[rev-vdW-DF2//r2SCAN+rVV10] H-terminated 4H-SiC(0001) (one H per surface Si atom), etch step (*C)3SiH + F(g) → (*C)3Si• + HF(g) (F• taking H), supercell cross-section 0.98 nm² (remark: r2SCAN+rVV10 missed its lab check on barriers; a lower path may exist; no saddle was found; on the hexagonally stacked one of this polytype's two terraces; semilocal DFT tends to lower or remove radicals' barriers): overall barrier (largest rise from any state to a later one, desorption included) = 0.20 eV
[scalar-relativistic Hartree-Fock] an isolated pair of neutral Fe and Au atoms, lowest electronic state found, classical scattering by the repulsive part of the potential, by centre-of-mass energy (remark: not checked against measurements): momentum-transfer cross section (at 100 eV) = 4.57 Å², momentum-transfer cross section (at 300 eV) = 2.82 Å², momentum-transfer cross section (at 1000 eV) = 1.60 Å², momentum-transfer cross section (at 3000 eV) = 0.893 Å²